{"compound": "Na4NBr", "space_group": "P-6m2", "method": "TPSS", "theoretical band gap [eV]": 0.00}
{"compound": "Co3Al2VO8", "space_group": "R-3m", "method": "PBE+U", "a-axis lattice constant [Å]": 5.826, "c [Å]": 14.63}
{"compound": "defect chalcopyrite HgGa2Se4", "space_group": "I-4", "method": "GGA-PBEsol", "theoretical band gap [eV]": 0.94, "lab value": "band gap 1.95 eV (300 K, unpolarized, optical absorption)"}
{"compound": "K4Ni3ZnF12", "space_group": "Im-3m", "method": "PBE+U", "V/N [Å³/atom]": 13.6}
{"compound": "CaMgSi2O6 diopside", "method": "PBE+D3(BJ)", "theoretical minimum direct energy gap [eV]": 5.234}
{"compound": "Ce2SbO2", "space_group": "I4/mmm", "method": "SCAN", "remark": "doubtful: it includes the strain energy of another functional's geometry", "ΔH_f [eV/atom]": -2.94}
{"compound": "Mo2Se3Te", "space_group": "P3m1", "system": "-0.5% uniaxial deformation along [11-20]", "method": "PBE+D3(BJ)", "mean lateral strain ε_lat [%]": 0.092}
{"compound": "IrRhAg6", "space_group": "P-6m2", "method": "GGA-PBEsol", "theoretical band gap [eV]": 0.00}
{"compound": "Ba3Ru2O7", "space_group": "I4/mmm", "method": "GGA-PBEsol", "remark": "doubtful", "maximum atom-resolved spin moment [μ_B]": 1.197}
{"compound": "AgZr2", "space_group": "I4/mmm", "method": "GGA-PBE", "lowest zone-center optical phonon frequency (negative if imaginary) [1/cm]": 112.5}
{"compound": "HfZrSe4", "space_group": "P2_1/m", "method": "DFT-LDA", "remark": "doubtful: it includes the strain energy of another functional's geometry", "ΔH_f [eV/atom]": -1.30}
{"compound": "SnSi5C4Ge2", "space_group": "P3m1", "system": "(10-10) in-plane biaxial strain of -1.5%", "method": "GFN1-xTB (tight binding)", "V/N [Å³/atom]": 14.8}